Task: estimate the DFT (PBEsol) result for Nb₄TiN₅ (Amm2, #38).
Answer: calculated density 7.802 g/cc, avg. NN distance rNN 2.191 Å, a-axis lattice constant 2.821 Å, cell length b 14.60 Å, unit-cell edge length c 5.059 Å and average Ti-site bond length (6 nearest neighbors) 2.177 Å

Task: estimate the r2SCAN meta-GGA result for TiRh (Cmmm).
Answer: calculated density 8.510 g/cc, avg. NN distance rNN 2.640 Å, a-axis lattice constant 5.958 Å, cell length b 6.747 Å, unit-cell edge length c 2.928 Å and average Rh-site bond length (13 nearest neighbors) 2.801 Å
In the lab, TiRh (phase not stated) shows a density of 8.31 g/cm³.

Task: estimate the r2SCAN meta-GGA result for HgSnAsSb (I212121).
Answer: calculated density 6.761 g/cc, avg. NN distance rNN 2.706 Å, a-axis lattice constant 6.338 Å, cell length b 6.368 Å, unit-cell edge length c 12.56 Å and average Hg-site bond length (4 nearest neighbors) 2.742 Å

Task: estimate the r2SCAN meta-GGA result for NbMo₇ (P4/mmm, #123).
Answer: calculated density 9.991 g/cc, avg. NN distance rNN 2.738 Å, a-axis lattice constant 4.477 Å, unit-cell edge length c 6.340 Å and average Nb-site bond length (8 nearest neighbors) 2.752 Å